Calculated properties

The band of the O-H stretch of hydrogen-bonded OH bonded to two Al (the 3rd highest in wavenumber of 3 such; one mode per cell) at the reacting site after the step O-H* + SiMe3Cl → O-SiMe3* + HCl on hydroxylated (0001) surface of α-Al$_2$O$_3$ at a bridging OH coverage of 15.3 nm⁻² (cell covering 1.4 square nanometres) was studied in GGA-PBEsol (remark: not checked against measurements; the product may have lower forms; rough, from few k-points), where its IR intensity per cell summed over both in-plane directions equals 420 km/mol.

The band of the C-H stretch of CH3 bonded to N (mixed with the symmetric C-H stretch of CH3 bonded to Si; the 2nd highest in wavenumber of 3 such; one mode per cell) at the reacting site after the step SiMe3(NMe2) → SiMe3* + NMe2* on ($\bar{1}$11)-oriented monoclinic HfO$_2$ with a bare surface (cell covering 1.3 square nanometres) was studied in GGA-PBEsol (remark: not checked against measurements; the product may have lower forms), where its integrated IR absorption intensity per cell, polarised along the surface normal equals 8.7 km/mol.

The band of the C-H stretch of CH bonded to three C (mixed with the motion of the slab's own bonds; 16 modes per cell) on diamond(111), with one H on each top C atom (0.9 nm² cell) was studied in r2SCAN+rVV10 (remark: not checked against measurements), where its integrated IR absorption intensity per cell, polarised along the surface normal equals 260 km/mol.

The band of the C-H stretch of CH2 bonded to C and N (mixed with the symmetric C-H stretch of CH3 bonded to N; the lower in wavenumber of 2 such; one mode per cell) at the reacting site after the step O-H* + Hf(NEtMe)4 → O-Hf(NEtMe)3* + HNEtMe on Ge(100)-(2×1) with coadsorbed OH and H (one pair per dimer, all OH along one edge of the dimer row) (cell covering 1.3 square nanometres) was studied in GGA-PBEsol (remark: not checked against measurements; the product may have lower forms), where its integrated IR absorption intensity per cell, polarised along the surface normal equals 6.8 km/mol.

Within GGA-PBEsol, the band of the rock of CH3 bonded to C (mixed with the N-C stretch of CH3 bonded to N; the lower in wavenumber of 2 such; one mode per cell) at the reacting site after the step Si-H* + Hf(NEtMe)4 → Si-NEtMe* + HfH(NEtMe)3 on H-saturated Si(100)-2×1 (two H per dimer, one on each Si) (cell covering 1.2 square nanometres) (remark: not checked against measurements; the product may have lower forms; rough, from few k-points) is found to have an IR intensity per cell summed over both in-plane directions of 63 km/mol.

Within GGA-PBEsol, the band of the symmetric Hf-O stretch of O bonded to two Hf (mixed with the skeletal bend at Hf bonded to three Cl and two O; one mode per cell) at the reacting site after the step Hf-O-H* + HfCl4 → Hf-O-HfCl3* + HCl (earlier: HfCl4 binds at O-H and loses Cl as HCl, then H2O replaces the grafted group's Cl with OH, releasing HCl (three times)) on Q³ α-cristobalite SiO$_2$(101) surface (4.9 SiOH nm⁻²) (cell covering 1.6 square nanometres) (remark: not checked against measurements; the product may have lower forms; less sure, as it couples to atoms that were held) is found to have an integrated IR absorption intensity per cell, polarised along the surface normal of 9.2 km/mol.

Within GGA-PBEsol, the band of the scissor of NH2 bonded to Si (6 modes per cell) at the reacting site after the step N-H* + MoF6 → N-MoF5* + HF on β-Si$_3$N$_4$(0001) covered with NH$_2$ (6.0 nm⁻²) and NH (6.0 nm⁻²) (cell covering 1.5 square nanometres) (remark: not checked against measurements; the product may have lower forms) is found to have an integrated IR absorption intensity per cell, polarised along the surface normal of 150 km/mol.

The band of the bend of GeH bonded to two Ge and Si (mixed with the bend of GeH bonded to Ge and two Si; 2 modes per cell) on Si0.5Ge0.5(100)-(2×1), with one H on each dimer atom (1.2 nm² cell) was studied in GGA-PBEsol (remark: not checked against measurements; one random arrangement of the alloy), where its integrated IR absorption intensity per cell, polarised along the surface normal equals 0.3 km/mol.